Computed values

short-circuited Pt/BaTiO3/Pt heterostructure (tetragonal P4mm film, all layers (001)-oriented), 17 cation planes thick, ending in TiO2, fcc Pt strained to fit the film, abrupt single-domain model, with Hf in place of all the outermost cations at its top interface, polarized toward the top interface, reached by spontaneous reversal from the opposite polarity, planes counted from the interface that the polarization points away from / r2SCAN+rVV10 (remark: not checked against measurements) / polar cation–anion off-centring along the film normal in cation layer 7 0.15 Å / polar cation–anion off-centring along the film normal in cation layer 8 0.13 Å / polar cation–anion off-centring along the film normal in cation layer 9 0.15 Å / polar cation–anion off-centring along the film normal in cation layer 10 0.14 Å / polar cation–anion off-centring along the film normal in cation layer 11 0.15 Å / polar cation–anion off-centring along the film normal in cation layer 12 0.13 Å
capacitor stack at 0 V (film: wurtzite Ga0.67Sc0.33N (0001), both electrodes: W-terminated WN (0001)), 8 cation planes thick, ordered alloy with zigzag chains of the rarer cation, NiAs-type WN strained to fit the film, single domain, planes counted from the interface that the polarization points away from / r2SCAN+rVV10 (remark: not checked against measurements; an interface reacted) / polar cation–anion off-centring along the film normal in cation layer 7 0.63 Å / polar cation–anion off-centring along the film normal in cation layer 8 -1.42 Å
RuO2/AlN/RuO2 stack in short circuit ((0001)-oriented wurtzite film, O-terminated (101) electrodes), 8 cation planes thick, rutile RuO2 strained to fit the film, single domain, polarized from bottom to top, with one N vacancy in the outermost layer at the top interface, one per 50 Å², neutral cell, planes counted from the interface that the polarization points away from / r2SCAN+rVV10 (remark: not checked against measurements; an electrode reconstructed) / polar cation–anion off-centring along the film normal in cation layer 7 0.56 Å / polar cation–anion off-centring along the film normal in cation layer 8 0.58 Å